Computed values

Task: estimate the r²SCAN+rVV10 result for the (130) surface of CsSm2CuSe4 (Cmcm) (remark: 4f levels left out).
Answer: ionization potential 4.36 eV

Task: estimate the r²SCAN+rVV10 result for the (102) face of thallium indium phosphide (TlIn₃P₄) (I4̄2m, #121).
Answer: ionization potential 5.33 eV

Q: What does r²SCAN give for the (11-20) surface of Al3TaN4 (P63mc)?
A: The ionization potential is 4.08 eV.

Task: estimate the r²SCAN result for the (100) face of sodium barium aluminum oxide (NaBa₂AlO₄) (Cmc2₁, #36).
Answer: ionization potential 4.49 eV

Task: estimate the r²SCAN+rVV10 result for the (103) face of lithium bismuth sulfide (Li₇BiS₂) (I4/mmm, #139).
Answer: ionization potential 2.12 eV

Q: What does r²SCAN+U+rVV10 give for the (001) surface of LuCu3O6 (C2/m)?
A: The ionization potential is 7.19 eV.

Q: What does r²SCAN give for the (110) surface of Na4TiO4 (Cmcm)?
A: The ionization potential is 3.76 eV.

Q: What does r²SCAN give for the (010) surface of PbBiO2Cl (Cmcm)?
A: The ionization potential is 6.49 eV.

Q: What does r²SCAN+U give for 2H-BaNiO₃(101̄0) (P6₃/mmc, #194) (nonmagnetic calculation)?
A: The ionization potential is 4.20 eV.

Q: What does r²SCAN give for the (0001) face of lithium scandium telluride (LiScTe₂) (R3̄m, #166)?
A: The ionization potential is 3.87 eV.

Q: What does r²SCAN give for AlCe₂LiO₁₆V₄(001) (C2/m, #12)?
A: The ionization potential is 7.75 eV.

Task: estimate the r²SCAN+rVV10 result for the (110) face of magnesium cadmium sulfide (Mg₂CdS₃) (Cmc2₁, #36).
Answer: ionization potential 6.74 eV